First-principles data

r2SCAN gives cubic TiRu3C [Pm-3m, No. 221] a net spin moment of 0.00 μB per atom. r²SCAN+rVV10 predicts that tetragonal AgCuHgGeS4 [I-4, No. 82] has a net spin moment of 0.00 μB per atom.